formula, symmetry, case, theory, remark, result
AgBaSSe2Y, Cmcm, -, rSCAN, doubtful: it includes the strain energy of another functional's geometry, ΔHf -1.85 eV atom⁻¹
Zr4NbGa3, I4/mcm, -, hybrid DFT (HSE06), -, average DOS within approximately ±0.4 eV of the Fermi level 0.761 states/eV per atom
SnZr2, Pnma, -, DFT (PBEsol), -, bulk modulus 115 GPa
BrCl3W, Immm, "neutral Br self-interstitial (Br_i), 30-atom simulation cell", DFT-LDA, doubtful, net magnetic moment of the simulation cell (spin only) 0.175 μ_B; maximum local spin moment 0.064 μ_B
Co5CrMo2, Cmmm, -, optB88-vdW, -, total magnetic moment per atom 0.15 μB per atom
Ir3Ti4, -, "slab model of the (10-10) surface, ~13 Å thick", DFT (PBEsol), "doubtful: the average over energy may be far from the value at the Fermi level itself, and can even change the other way", average DOS within approximately ±0.2 eV of the Fermi level 0.787 states/eV per atom
S8V9, P1, "neutral vanadium vacancy (Vac_V) (site 9 of 9), 34-atom simulation cell", DFT-LDA, "doubtful: the average over energy may be far from the value at the Fermi level itself, and can even change the other way", average DOS within approximately ±0.4 eV of the Fermi level 0.688 states/eV per atom
Cd4MgS5, R3m, -, DFT (PBEsol), -, atomic volume 24.4 Å³ per atom
N2ScZr, R-3m, "(10-10) slab, film thickness 9.2 Å", DFT (r2SCAN), -, mean distance to the closest neighbouring atom 2.133 Å; distance between the top and bottom atomic planes of the slab 8.061 Å; minimum nearest-neighbour distance 1.965 Å
Ba4Nb2O9, P63/m, "Sn replacing Nb (Sn_Nb), 1/4 substitution", N12-SX, -, theoretical largest gap near EF 4.795 eV; theoretical energy separation between the highest filled and lowest empty states 0.379 eV; net magnetic moment of the simulation cell (spin only) 1 μ_B; maximum local spin moment 0.196 μ_B
AuBa2Sr6, Fm-3m, "(111) slab, film thickness 7.0 Å", DFT (r2SCAN), -, work function φ 2.57 eV
CsHgNaTe2, I-4m2, "(100) slab, film thickness 9.5 Å", hybrid DFT (HSE06), -, mean distance to the closest neighbouring atom 3.038 Å; distance between the top and bottom atomic planes of the slab 11.50 Å; minimum nearest-neighbour distance 2.741 Å
C4NO3Ti8, R-3m, "neutral N-on-C antisite defect (N_C) (site 2 of 2), 32-atom simulation cell", DFT (PBEsol), -, average DOS within approximately ±0.4 eV of the Fermi level 0.374 states/eV per atom
LaO2Y, -, "slab model of the (11-20) surface, film thickness ~13 Å, plane indexed on the ordered lattice, Sc replacing the outermost La atoms", hybrid DFT (HSE06), doubtful: this k-mesh is coarse for a metal, work function φ 2.44 eV
PtRh, R-3m, "(10-11) slab, film thickness 9.4 Å", WC, -, average DOS within approximately ±0.2 eV of the Fermi level 1.823 states/eV per atom
LiNi2P2, I4/mmm, "Cd replacing Li (Cd_Li), 1/5 substitution", WC, doubtful: it includes the strain energy of another functional's geometry, substitutional energy 1.63 eV
sodium iodate, Pnma, "(100) slab, film thickness 12.8 Å", DFT (r2SCAN), -, E_vac − E_CBM 3.32 eV
AgBa3O9Sb2, P-3m1, "neutral Ag-on-Sb antisite defect (Ag_Sb), 45-atom cell, μi = μi(pure element)", r2SCAN+D4, "doubtful: a missing or small moment may come from starting with too little spin, or none", formation energy 5.16 eV
FePt2, I41/amd, "(001) slab, film thickness 5.7 Å", hybrid DFT (HSE06), -, total magnetic moment per atom 1.44 μB per atom
Pb4Se4SnTe, Cm, "(010) slab, film thickness 8.7 Å", HSE12s, doubtful: it includes the strain energy of another functional's geometry, γ_surf 0.22 J/m^2
Br6MnTl2, Fm-3m, -, r2SCANh, -, total magnetic moment per atom 0.33 μB per atom
Al6C3N2, R-3m, "Se substituting for N, 1 in 8", DFT (r2SCAN), doubtful, net magnetic moment of the simulation cell (spin only) 0.125 μ_B; maximum local spin moment 0.004 μ_B
La6PdPt2Ru, R3, -, hybrid DFT (HSE06), -, average DOS within approximately ±0.4 eV of the Fermi level 0.652 states/eV per atom
Ag4AlSc5, P4/mmm, -, WC, -, average DOS within approximately ±0.2 eV of the Fermi level 0.775 states/eV per atom